Calculated properties

Si/Si1−xGex (x = 0.6875) heterostructure on a (001) Si0.4375Ge0.5625 substrate / HSE06 with spin–orbit coupling / ΔEc (second layer relative to the first layer): 0.596 eV / ΔEv (first layer relative to the second layer): -0.424 eV / calculated energy gap of the first layer: 0.750 eV / calculated energy gap of the second layer: 0.922 eV
Cd0.8125Mg0.1875S0.125Te0.875/ZnxMg1−xTe (x = 0.0625) heterostructure on a (001) Zn0.0625Mg0.9375Te substrate / HSE06 with spin–orbit coupling / ΔEc (second layer relative to the first layer): 0.980 eV / ΔEv (first layer relative to the second layer): 0.486 eV / calculated energy gap of the first layer: 1.423 eV / calculated energy gap of the second layer: 2.889 eV